DFT results

formula & space group & case & theory & remark & result \\
\hline
Tm2Co2Sn & Pbam, #55 & - & DFT-PBE & 4f levels left out & calculated lowest unoccupied minus highest occupied band energy on the Brillouin-zone sampling grid (can exceed the band gap, 0 if smaller than 0.1 eV) 0.00 eV \\
Pb3SiGe4 & P3m1, #156 & fixed Sn3SiGe4 cell & PBEsol+D3(BJ) & - & calculated energy band gap 0.0 eV \\
TiNbO4 & Cmmm, #65 & +3.38% shear, axes [010] and [001] & DFT-PBE & - & average nearest-neighbor distance 2.006 Å; shortest bond length from O to its first coordination sphere 1.990 Å; maximum first-shell O–neighbour separation r_max 2.052 Å \\
MgZn & Pmma, #51 & - & vdW-DF-cx & - & average DOS within approximately ±0.2 eV of the Fermi level 0.304 states/eV per atom; Fermi velocity averaged over the Fermi surface 9.790 10⁵ m/s \\
KBiHf2O6 & Pmm2, #25 & +1.5% [100] uniaxial strain & DFT-PBEsol & doubtful & orientationally averaged effective hole mass (harmonic average) 1.681 mₑ \\
ScTi4TaGa8 & C2/m, #12 & -2% [001] uniaxial strain & WC & - & average DOS within approximately ±0.4 eV of the Fermi level 0.674 states/eV per atom \\
GaAl4P5 & I-4m2 & +0.5% biaxial strain in the (001) plane & DFT-PBE & without LO-TO splitting & highest-frequency Γ mode without LO–TO splitting 463 1/cm \\
PdCu5 & C2/m, #12 & - & SCAN & - & average DOS within approximately ±0.2 eV of the Fermi level 0.291 states/eV per atom \\
BaPbF2Cl2 & R-3m, #166 & - & DFT-PBEsol & doubtful & orientationally averaged effective hole mass (harmonic average) 3.140 mₑ \\
Sr2TiSnO6 & I4/m, #87 & biaxial ε_∥ = +2.4%, (001) plane & DFT-PBE & - & E_strain 11.54 meV/atom; direction-averaged in-plane stress σ_ip (positive for tension) 6.006 GPa \\
AuScSn2O6 & Pmm2, #25 & - & GLLB-SC & doubtful & orientationally averaged effective hole mass (harmonic average) 2.325 mₑ \\
ZrSi3C2Ge2 & R3m, #160 & at a pressure of 8 GPa & DFT-PBE & - & calculated energy band gap 0.0 eV \\
VMoC & P3m1, #156 & under biaxial strain of +1% in the (11-20) plane, other dimensions fixed & DFT-PBE & - & average DOS within approximately ±0.2 eV of the Fermi level 0.506 states/eV per atom; Fermi velocity averaged over the Fermi surface 4.437 10⁵ m/s; E_strain 4.213 meV/atom; direction-averaged in-plane stress σ_ip (positive for tension) 5.723 GPa \\
Ag2PbSnS4 & C2/m, #12 & +1.6% [100] uniaxial strain & rSCAN & - & average DOS within approximately ±0.2 eV of the Fermi level 0.201 states/eV per atom \\
CuPbF6 & P-1, #2 & +1.5% shear, axes [001] and [100] & DFT-r2SCAN & - & magnetic moment per atom 0.1 μB/atom \\
MnCoSn2O6 & R3, #146 & biaxial ε_∥ = -3.6%, (0001) plane & DFT-PBEsol & - & (0001) out-of-plane strain 4.093 % \\